{"formula": "Li2Ga2S3Se", "sg": "C2", "case": "+6.75% shear strain between [001] and [010]", "xc": "r²SCAN", "mean distance to the nearest neighbour [Å]": 2.327, "shortest distance from Se to its first shell of neighbours [Å]": 2.389, "longest distance from Se to its first shell of neighbours [Å]": 2.566}
{"formula": "Mg3Cd4Se2Te5", "sg": "R3m", "case": "lattice fixed to that of Hg4Mg3Se2Te5", "xc": "r²SCAN", "mean distance to the nearest neighbour [Å]": 2.736, "mean distance from the Cd site to its 4 nearest neighbours [Å]": 2.793}
{"formula": "InScYN3", "sg": "I4mm", "case": "biaxially strained by +1.6% in the (001) plane, cell otherwise fixed", "xc": "r²SCAN", "mean distance to the nearest neighbour [Å]": 2.277, "shortest distance from Sc to its first shell of neighbours [Å]": 2.238, "longest distance from Sc to its first shell of neighbours [Å]": 2.395}
{"formula": "InGaTa4C2", "sg": "P-6m2", "case": "lattice fixed to that of Ta4GaAlC2", "xc": "r²SCAN", "mean distance to the nearest neighbour [Å]": 2.331, "mean distance from the In site to its 12 nearest neighbours [Å]": 3.022}
{"formula": "Mg4Pt3AuGa2", "sg": "C2", "case": "+3% biaxial strain in the (001) plane, other dimensions held", "xc": "r²SCAN", "mean distance to the nearest neighbour [Å]": 2.642, "shortest distance from Mg to its first shell of neighbours [Å]": 2.808, "longest distance from Mg to its first shell of neighbours [Å]": 3.361}
{"formula": "ZnNi6Mo", "sg": "P4/mmm", "case": "lattice fixed to that of MoPd6Zn", "xc": "r²SCAN", "mean distance to the nearest neighbour [Å]": 2.648, "mean distance from the Ni site to its 12 nearest neighbours [Å]": 2.751}
{"formula": "SrPtGa2Si", "sg": "I4mm", "case": "on the lattice of SrPtAl2Si", "xc": "r²SCAN", "mean distance to the nearest neighbour [Å]": 2.625, "mean distance from the Ga site to its 8 nearest neighbours [Å]": 2.801}
{"formula": "ZnRa2SeO6", "sg": "Fm-3m", "case": "lattice fixed to that of Ra2ZnTeO6", "xc": "r²SCAN", "mean distance to the nearest neighbour [Å]": 2.125, "mean distance from the Se site to its 6 nearest neighbours [Å]": 1.873}
{"formula": "AgInTe2", "sg": "R-3m", "case": "on the lattice of AgBiTe2", "xc": "PBEsol", "mean distance to the nearest neighbour [Å]": 3.017, "mean distance from the In site to its 6 nearest neighbours [Å]": 3.096}
{"formula": "GaInSb2", "sg": "P-4m2", "case": "strained +1.8% in shear between [110] and [001]", "xc": "r²SCAN", "mean distance to the nearest neighbour [Å]": 2.725, "shortest distance from Sb to its first shell of neighbours [Å]": 2.678, "longest distance from Sb to its first shell of neighbours [Å]": 2.820}
{"formula": "Rb2SeCl4IBr", "sg": "I4mm", "case": "strained +1.5% in shear between [100] and [001]", "xc": "r²SCAN", "remark": "doubtful: two programs disagree under PBEsol", "mean distance to the nearest neighbour [Å]": 2.751}
{"formula": "Hf2GeS4Se2", "sg": "Cm", "case": "-1.5% [010] uniaxial strain, lateral dimensions fixed", "xc": "r²SCAN+D3(BJ)", "mean distance to the nearest neighbour [Å]": 2.403, "shortest distance from S to its first shell of neighbours [Å]": 2.270}
{"formula": "MoV5", "sg": "P-3m1", "case": "biaxially strained by +2.4% in the (0001) plane, cell otherwise fixed", "xc": "r²SCAN", "mean distance to the nearest neighbour [Å]": 2.563, "shortest distance from V to its first shell of neighbours [Å]": 2.541, "longest distance from V to its first shell of neighbours [Å]": 3.100}
{"formula": "BiSrRaAsO6", "sg": "R3", "case": "lattice fixed to that of BaSrBiAsO6", "xc": "HSE06", "mean distance to the nearest neighbour [Å]": 2.066, "mean distance from the Ra site to its 9 nearest neighbours [Å]": 2.872}
{"formula": "Ga4Te3Se", "sg": "Pm", "case": "strained +4.5% in shear between [100] and [010]", "xc": "r²SCAN+D3(BJ)", "mean distance to the nearest neighbour [Å]": 2.511, "shortest distance from Ga to its first shell of neighbours [Å]": 2.425, "longest distance from Ga to its first shell of neighbours [Å]": 2.683}
{"formula": "Pt2FeMg", "sg": "P4/mmm", "case": "biaxially strained by +1% in the (001) plane, cell otherwise fixed", "xc": "r²SCAN", "mean distance to the nearest neighbour [Å]": 2.694, "shortest distance from Mg to its first shell of neighbours [Å]": 2.786, "longest distance from Mg to its first shell of neighbours [Å]": 2.881}